Computed values

Calculations on AlF5Mg (C2/c, no. 15) with r2SCAN meta-GGA yield a gap slope with pressure of 71.3 meV/GPa, a computed gap slope with log volume of -6.67 eV, a computed least direct gap slope with log volume of -6.67 eV and a hydrostatic bulk modulus of 93.5 GPa.

Calculations on AgLaScZn (F-43m, no. 216) with r2SCAN meta-GGA yield a permittivity at 633 nm (ε1) of -3.7 and a permittivity at 633 nm (ε2) of 8.1.

With r2SCAN meta-GGA, we obtain for the 119Sn Mössbauer spectrum of BiC2SnY4 (P-6m2, no. 187) an isomer shift against CaSnO3 or SnO2 (Sn) of 2.26 mm/s, a quadrupole splitting (Sn) of 3.24 mm/s, a field gradient Vzz (Sn) of -39.1 ×10²¹ V/m² and a field gradient's asymmetry (Sn) of 0.00.

With r2SCAN meta-GGA, we obtain for GeORhU (P4/nmm, no. 129) a formation energy of -1.81 eV/atom.

With r2SCAN meta-GGA, we obtain for Ca2In3Pd (Pmm2, no. 25) a computed band gap of 0.00 eV.

With r2SCAN meta-GGA, we obtain for Sr2CeTcO6 (P21/c) a mean spins with what they induce (Tc) of 3 μB.

With r2SCAN+rVV10, we obtain for BaGeAs2 (I-42d) a volume of 27.9 Å³/atom.

With r2SCAN+rVV10, we obtain for AuLaMgTe3 (P21/m, no. 11) a field gradient Vzz (La) of -6.56 ×10²¹ V/m², a field gradient's asymmetry (La) of 0.79, a quadrupole coupling size (La) of 32.7 MHz, a highest NQR line (La) of 6.53 MHz, a field gradient Vzz (Mg) of 0.21 ×10²¹ V/m² and a field gradient's asymmetry (Mg) of 0.58.